DFT results

DFT-PBEsol predicts that tetragonal Al<sub>2</sub>Pt<sub>5</sub>Gd in #139 has an elastic constant C13 of 158.2 GPa, an elastic constant C33 of 259.2 GPa, an elastic constant C44 of 87.87 GPa, a largest spin moment on one atom of 6.961 μB, a Poisson's ratio (Hill average) of 0.333 and a longitudinal speed of sound in a polycrystal of 4.293 km/s.

DFT-PBEsol gives tetragonal ordered Hf<sub>0.5</sub>Ti<sub>0.5</sub>Ag in #99 an elastic constant C13 of 112.9 GPa, an elastic constant C33 of 166.8 GPa, an elastic constant C44 of 87.79 GPa, a Drude plasma energy (mean over directions) of 4.133 eV, a Drude plasma energy (in the basal plane) of 4.373 eV and a Drude plasma energy (along c) of 3.605 eV.

DFT-HSE06 predicts that trigonal CuLaMgP<sub>2</sub> in #156 has an elastic constant C13 of 48.86 GPa, an elastic constant C33 of 132.8 GPa, an elastic constant C44 of 43.71 GPa, a Poisson's ratio (Hill average) of 0.248, a longitudinal speed of sound in a polycrystal of 5.541 km/s and a transverse speed of sound in a polycrystal of 3.207 km/s.

DFT-PBEsol gives hexagonal Ca<sub>3</sub>BAsO<sub>3</sub> in #194 an elastic constant C13 of 30.32 GPa, an elastic constant C33 of 101.7 GPa, an elastic constant C44 of 35.74 GPa, a Poisson's ratio (Hill average) of 0.225, a longitudinal speed of sound in a polycrystal of 6.381 km/s and a transverse speed of sound in a polycrystal of 3.803 km/s.